HSE06 predicts that substitutional Sn on the In site in AlInN6Sc4 in Pmm2 (1 in every 4 substituted) has a theoretical maximum bandgap in the neighbourhood of the Fermi energy of 1.601 eV and a theoretical E_gap (HOMO-LUMO) of 0.000 eV. HSE12s predicts that substitutional Te on the S site in RhSSn in P-1 (1 in every 12 substituted) has a theoretical maximum bandgap in the neighbourhood of the Fermi energy of 0.338 eV and a theoretical E_gap (HOMO-LUMO) of 0.338 eV. HSE06 gives substitutional Ga on the Ge site (next to 2 Ge and 2 Si) in Ge3Si7Sn2 in Cm (1 in every 9 substituted) a theoretical maximum bandgap in the neighbourhood of the Fermi energy of 0.644 eV and a theoretical E_gap (HOMO-LUMO) of 0.000 eV. PBEsol gives substitutional Hf on the Zn site in ilmenite-type O3TiZn (Hf doping level: 25%) a theoretical maximum bandgap in the neighbourhood of the Fermi energy of 3.068 eV and a theoretical E_gap (HOMO-LUMO) of 0.000 eV. In experiments on undoped O3TiZn (R-3), the band gap is 3.1 eV. RS-DDH gives Cu2O2Sr in I41/amd a theoretical maximum bandgap in the neighbourhood of the Fermi energy of 3.419 eV and a theoretical E_gap (HOMO-LUMO) of 3.419 eV. As measured, it has a band gap of 3.2 eV (p-type). r²SCAN predicts that substitutional Bi on the Se site in F2Mn2OSe2Sr2 in I4/mmm (1 in every 8 substituted) has a theoretical maximum bandgap in the neighbourhood of the Fermi energy of 1.154 eV and a theoretical E_gap (HOMO-LUMO) of 0.000 eV. HSE06 predicts that Sn substituting for Pb (site 1 of 3) in SrPb3Ti4O12 in Amm2 (1 in 6) has a theoretical maximum bandgap in the neighbourhood of the Fermi energy of 2.804 eV and a theoretical E_gap (HOMO-LUMO) of 2.804 eV. HSE06 predicts that Cd substituting for Hg in Cu2HgSiS3Te in Cm (1 in 4) has a theoretical maximum bandgap in the neighbourhood of the Fermi energy of 1.275 eV and a theoretical E_gap (HOMO-LUMO) of 1.275 eV.